| crystal | symmetry | functional | calculated energy band gap [eV] |
|---|---|---|---|
| strontium thiocyanate (Sr(SCN)2) | C2/c, No. 15 | DFT-r2SCAN | 4.24 |